Calculated properties

compound & symmetry & case & method & result \\
\hline
cubic ordered CoAl1.5Ga0.5 & Pn-3m, #224 & - & PET-OMat-S (machine-learned potential) & volume 15.1 Å³ per atom \\
tetragonal MoIr2 & I4_1/amd, #141 & (001) slab, 11.5 Å film & DFT (r2SCAN) & mean distance to the nearest neighbour 2.651 Å; distance between the film's outermost nuclei 9.566 Å; shortest distance between two atoms 2.624 Å \\
hexagonal Na3Ba3PBi2 & P-62m, #189 & (10-10) slab, 14.5 Å film & hybrid DFT (HSE06) & surface energy 0.58 J/m² \\
Sr2Ga2Al & C2/m & - & DFT (r2SCAN) & energy of formation -0.46 eV per atom \\